Calculated properties

A sheet of WMoO6 [Pm] (1 layer) was studied in HSE06@PBE (remark: doubtful), where its E_vac − E_VBM equals 9.31 eV.
the (001) B1 AgCl surface (5.4 Å thick layer) was studied in DFT-PBEsol, where its E_vac − E_VBM equals 5.73 eV. In the lab, AgCl (Fm-3m) shows an ionisation energy of 6 eV (photoemission threshold).
The (100) surface of WMo [Cmmm] (11.0 Å film) was studied in DFT-PBEsol, where its DOS near EF (about ±0.2 eV) equals 0.887 states/eV per atom.
Within PW91, an O_i^0 center in rock salt ScP [Fm-3m] (32-atom supercell) is found to have a DOS near EF (about ±0.4 eV) of 0.143 states/eV per atom.
Within optB86b-vdW, a sheet of ZrSe3 [P21/m] (1 layer) is found to have an E_vac − E_VBM of 5.34 eV.
Within DFT-r2SCAN, the (110) surface of rock-salt SnTe [Fm-3m] (9.1 Å film) is found to have a computed min. direct gap of 0.733 eV. Measurements on bulk SnTe (NaCl type, Fm-3m) find a band gap of 0.3 eV.
A Cd_In center (site 1 of 2) in 3R-InSe (1 of 14 replaced) was studied in r2SCAN+D3(BJ), where its lattice constant a equals 4.048 angstrom, its c equals 24.85 angstrom, its avg. dopant–NN distance (4 neighbors) equals 2.686 angstrom and its ΔV/V (per-atom volumes) equals -0.960 %.
the (0001) alpha-quartz SiO2 surface (9.1 Å thick layer) was studied in DFT (LDA), where its E_vac − E_VBM equals 8.65 eV. As measured, SiO2 (amorphous) has an ionisation energy of 9.4 eV.